Task: estimate the r2SCAN+rVV10 result for H2 adsorbed on AlN(0001), with NH2 on three in four of the top Al atoms and NH3 on the rest, carrying the product of N-H* + Mo(NMe2)4 → N-Mo(NMe2)3* + HNMe2 (in-plane cell area 1.00 nm²) (remark: the polar slab has an unscreened field; the precursor's own reaction is doubtful; the reference surface relaxed to a lower form).
Answer: shortest H_mol···H_surf contact 2.57 angstrom and Q_Bader(adsorbate) 0.00 e

Task: estimate the transition-state theory on r2SCAN+rVV10 result for dicarbonyl(cyclopentadienyl)cobalt adsorbed on a full inhibitor layer of (dimethylamino)trimethylsilane (bound by SiMe3(NMe2) + H* → SiC3H9* + C2H7N; 2.8 per nm²), less one molecule per cell, on amorphous SiO2 surface with an OH density of 4.1 nm⁻² (1.45 nm² periodic slab, gas held at 10 Pa) (remark: not checked against measurements; one patch of a glass that a learned potential made; the slab has a lower form; with estimated vibrations).
Answer: log₁₀ of the equilibrium fractional surface coverage of the undissociated molecule at 250 °C, reactions excluded -7.9

Q: What does transition-state theory on rev-vdW-DF2//r2SCAN+rVV10 give for the reaction [C4H9S]* + Hf(OtBu)4 → OtBu* + [C4H9S]Hf(OtBu)3 (Hf(OtBu)4 = tetrakis(tert-butoxo)hafnium) at a full inhibitor layer of butanethiol (bound by BuSH → C4H9S* + ½ H2; 6.1 per nm²) on bare W(110) (1.48 nm² cell, gas at 10 Pa) (remark: not checked against measurements; a surface atom is drawn up, over an unknown barrier; an inhibitor lifts off the surface, over an unknown barrier; from a constrained structure, not a true saddle; with estimated vibrations)?
A: The log k (base 10, k in s⁻¹) for the surface reaction from the adsorbed state at 250 °C is -78.3.

Task: estimate the transition-state theory on optB88-vdW//r2SCAN+rVV10 result for the reaction CH3S* → CH3* + S* at a full inhibitor layer of methanethiol (bound by MeSH → CH3S* + ½ H2; 7.8 per nm²) on bare (110) face of molybdenum (in-plane cell area 1.54 nm²) (remark: r2SCAN+rVV10 missed its lab check on layers' densities and losses; the products may lie far above their lowest places; with estimated vibrations).
Answer: base-10 logarithm of the reverse rate coefficient in s⁻¹ at 250 °C 4.8

Task: estimate the transition-state theory on rev-vdW-DF2//r2SCAN+rVV10 result for the reaction Ru(EtCp)2 → Ru(EtCp)* + EtCp* (Ru(EtCp)2 = bis(ethylcyclopentadienyl)ruthenium) at a full inhibitor layer of aniline (bound by aniline → C6H6N* + H*; 2.7 per nm²), less one molecule per cell, on clean (010) surface of orthorhombic NiSi (Pnma, b < a and b < c) (1.13 nm² periodic slab, gas held at 10 Pa) (remark: not checked against measurements; crowded by its periodic images; from a constrained structure, not a true saddle; the slab has a lower form; with estimated vibrations).
Answer: log10(r_net / s⁻¹) per site at 150 °C, competing reactions neglected -4.5, log10(r_net / s⁻¹) per site at 250 °C, competing reactions neglected -3.9 and log10(r_net / s⁻¹) per site at 350 °C, competing reactions neglected -3.6

Task: estimate the transition-state theory on r2SCAN+rVV10 result for bis(ethylcyclopentadienyl)ruthenium adsorbed on a full inhibitor layer of 1-hexene (bound by BuCHCH2 → C6H11* + ½ H2; 2.7 per nm²) on bare (111) face of copper (1.48 nm² periodic slab, gas held at 10 Pa) (remark: not checked against measurements; with estimated vibrations).
Answer: log₁₀ of the equilibrium fractional surface coverage of the undissociated molecule at 250 °C, reactions excluded -6.5

Q: What does r2SCAN+rVV10 give for bis(ethylcyclopentadienyl)ruthenium adsorbed on a full inhibitor layer of phenol (bound by phenol → C6H5O* + ½ H2; 2.5 per nm²) on bare (0001) face of ruthenium (in-plane cell area 1.57 nm²) (remark: not checked against measurements)?
A: The adsorption energy of the intact molecule, negative when bound is -0.96 eV.

Task: estimate the transition-state theory on r2SCAN+rVV10 result for the reaction [C3H5O]* + Ru(EtCp)2 → EtCp* + [C3H5O]Ru(EtCp)* (Ru(EtCp)2 = bis(ethylcyclopentadienyl)ruthenium) at a full inhibitor layer of acetone (bound by acetone → C3H5O* + ½ H2; 3.4 per nm²) on bare TiN(100) slab (1.78 nm² periodic slab, gas held at 10 Pa) (remark: not checked against measurements; from a constrained structure, not a true saddle; the final products' energy is unknown; with estimated vibrations).
Answer: log10(r_net / s⁻¹) per site at 150 °C, competing reactions neglected -51.4, log10(r_net / s⁻¹) per site at 250 °C, competing reactions neglected -41.8 and log10(r_net / s⁻¹) per site at 350 °C, competing reactions neglected -35.2